bimolecular gas-phase abstraction step CH3 + Nb(CH3O)5 → CH4 + Nb(CH3O)4(HCHO)
functional: ωB97X-D3(BJ)
Hirshfeld partial charge on the Nb atom of the first product: 1.00 e
r(C–H) for the bond formed in the second product: 1.10 Å
Mayer bond index for the C-H bond formed in the second product: 1.00
Hirshfeld charge on C in the second product: -0.17 e